Calculated properties

According to HSE06, H interstitial near the amorphous Al2O3/amorphous InGaZn4O7 interface (1.5 Å from interface 2 in a-Al2O3, bonded to 1 O for q = +1 and to 2 Al for q = -1) (remark: one site in one model; one charge is only metastable; its depth differs with its charge; this method missed its lab check; includes rebonding) has an energy of the vertical 0 → +1 charge transition level measured from the valence band edge of amorphous InGaZn4O7 of 0.45 eV, a reorganisation energy released in charge state +1 after vertical charge transition from 0 of 4.89 eV and a ΔQ (+1/0) of 6.1 amu^½ Å.